Calculated properties

In2S3 in R-3c, Ir substituting for In, 1 in 12; r2SCAN+D3(BJ)-ATM; ΔE_sub 1.09 eV